Within r2SCAN+rVV10, the reaction O-H* + SiMe3Cl → O-SiMe3* + HCl (first ligand exchange) on alpha-cristobalite SiO2 (101) surface, single silanol coverage 4.9 /nm² (A = 1.63 nm² per surface cell) (remark: this method missed its lab check on barriers) is found to have an activation barrier relative to the adsorbed state of 1.03 eV, an ETS relative to separated reactants of 0.46 eV, a reverse barrier from the adsorbed products of 1.02 eV and an overall reaction barrier, maximum energy rise from any state to a subsequent state, including product desorption of 1.03 eV. Within HSE06-D3(BJ)//r2SCAN+rVV10, the reaction Si3H8(g) → Si2H5* + SiH3* (dissociative adsorption) at neighbouring atoms of two dimers in one row (bare Si and bare Si) on otherwise H-terminated Si(001)-(2×1) (A = 2.36 nm² per surface cell) (remark: r2SCAN+rVV10 missed its lab check on barriers) is found to have an activation barrier relative to the adsorbed state of 0.31 eV, an ETS relative to separated reactants of -0.47 eV, a reverse reaction barrier of 2.65 eV and an overall barrier height, largest energy difference between any state and a later, higher one of 0.31 eV.